At the MACE-MPA-0 (machine-learned potential) level, orthorhombic Ca4CuAg3Co2O4S4 (C222, #21) (remark: doubtful: the cell and its end members may not have kept one structure) shows an excess enthalpy over a mechanical mixture of I4/mmm Ca2Cu2CoO2S2 and I4/mmm Ca2Ag2CoO2S2 of 10.54 meV per atom.